G0W0 from r2SCAN (with r2SCAN's spin-orbit coupling added) gives Ra5Si2N6 [P2_12_12_1] a calculated least direct gap by G0W0 with spin-orbit coupling of 1.87 eV and a calculated excess of the least direct gap over the band gap by G0W0 with spin-orbit coupling of 0.07 eV.

r²SCAN predicts that the (2 1 1) BaHg surface [Pm-3m] has a work function of 2.39 eV.

r2SCAN+U gives the neutral point defect Vac(O) in Ni5ZrO4(BO3)2 [Pmc2_1] (at the O-rich extreme) a formation energy of 4.54 eV.

r²SCAN gives Mg2Rh3Si [P4_132] a formation energy of -0.59 eV/atom.

DFT (HSE06) predicts that Mn4RhS8 [C2/m] (start: HSE06) has a band gap of the HSE06 run from which G0W0 starts of 0.23 eV.

r2SCAN+U gives La3VO6 [Cmc2_1] a volume of 16.0 Å³/atom.

r2SCAN+U gives monoclinic double perovskite strontium cobalt tungstate a bulk modulus of 149 GPa.

r²SCAN predicts that Nb3Si2 [P4/mbm] has a volume of 15.9 Å³/atom.

r²SCAN predicts that Rh7As [Fm-3m] has a bulk modulus of 259 GPa.

r²SCAN predicts that Fe7Pt [Im-3m] has an energy of the cheapest swap of two unlike atoms of -0.05 eV.

HSE06+D3 predicts that Ga4Sb3As [P-43m] has a calculated band gap of 0.52 eV. Experimentally, GaAs0.25Sb0.75 (alloy, F-43m) has a band gap of 0.68 eV (polycrystal, 300 K, optical).

r²SCAN predicts that the (1 0 3) Ti2Ge surface [Pnma] has a surface energy of 1.96 J/m2.

r²SCAN gives the (1 1 2) Ta5W4 surface [I4/mmm] a surface energy of 3.14 J/m2.

r²SCAN gives YMg10Ag2 [Fmmm] a density of 3.19 g/cm³, an energy above competing phases of 19 meV/atom, a cohesive energy of 2.18 eV/atom and a states at Fermi level of 0.50 per eV per atom.

r²SCAN predicts that the (1 0 0) LaPd2Ga surface [Pnma] has a surface energy of 1.17 J/m2.

HSE06, as a correction to r2SCAN+rVV10 predicts that the (0 1 0) Cs2LiVO4 surface [Cmc2_1] has an ionisation energy by HSE06 of 4.99 eV and an electron affinity by HSE06 at the most stable face of -0.65 eV.